Simulation summary

Cu2 Ir1 O5 Sr2 [P-1, No. 2] by r2SCAN meta-GGA -> mass density 7.23 g/cc, ΔE vs. competing phases 116 meV atom⁻¹, E_coh 4.86 eV per atom, density of states at the Fermi level 0.18 per eV per atom
Sr2TiSiO6 [P21] by r2SCAN meta-GGA -> mass density 4.31 g/cc, ΔE vs. competing phases 88 meV atom⁻¹, E_coh 6.27 eV per atom